Computed values

## Ni2Se (space group #63), under uniaxial strain of +2% in the [001] direction, other dimensions fixed
optB88-vdW results
density of states within about 0.2 eV of the Fermi level: 1.122 states/eV per atom

## Ca2Zn4AlSn3 (space group C222)
GGA-PBEsol results
remark: doubtful
density of states within about 0.2 eV of the Fermi level: 0.239 states/eV per atom